Au$_3$SbS$_3$ [R3c] by r2SCAN => shear modulus 14 GPa, Young's modulus 37 GPa
NiTiS2 [P3m1] by PBEsol => density 4.72 g/cm³, states at Fermi level 0.09 per eV per atom
NaLuHgF6 [P-3] by PBE0 => volume 12.3 Å³ per atom
MgRu$_2$Sn [Fm$\bar{3}$m] by r2SCAN => density 9.22 g/cm³, energy above competing phases 41 meV/atom, cohesive energy 4.51 eV/atom, states at Fermi level 0.84 per eV per atom
calcite LuBO3 [R-3c] by PBEsol => density 6.94 g/cm³; vs lab value: LuBO3 (phase not stated): density 6.9 g/cm³
CaAgPb [P63/mmc] by r2SCAN => shear modulus 27 GPa, Young's modulus 68 GPa
cubic antiperovskite Ca$_3$PN by r2SCAN => magnetic moment 0.00 μB per atom
(310)-oriented B2 RuAl surface by r2SCAN => surface energy 2.71 J/m²
LaMnO$_3$ [Imma] by r2SCAN => density 6.71 g/cm³, cohesive energy 6.15 eV/atom, states at Fermi level 0.10 per eV per atom; vs lab value: LaMnO3 (Pnma): density 6600 kg/m³ (298 K, from lattice constants); LaMnO3 (perovskite, Pnma): cohesive energy 6.084 eV per atom
LuAlO$_3$ [R$\bar{3}$c] by HSE06 => magnetic moment 0.00 μB per atom
V3MoSiB4 [Pmmn] by PBE => volume 9.7 Å³ per atom
K$_3$La$_3$Sb$_4$ [I$\bar{4}$3d] by HSE06 => theoretical least direct gap 1.27 eV
RbNiWCl$_6$ [P312] by r2SCAN+U+rVV10 (remark: the magnetic order is undecided) => largest atomic moment 1.92 μB, magnetisation 0.05 T, lead of parallel spins over the best other order -19 meV per magnetic atom
Rb$_2$Hg$_3$F$_9$ [P$\bar{3}$m1] by r2SCAN => shear modulus 16.8 GPa, Young's modulus 46.3 GPa
CsPbBi [C2/c] by r2SCAN => magnetic moment 0.00 μB per atom
ZrNiP [P6$_3$/mmc] by r2SCAN => density 6.80 g/cm³, energy above competing phases -53 meV/atom, cohesive energy 5.83 eV/atom, states at Fermi level 0.56 per eV per atom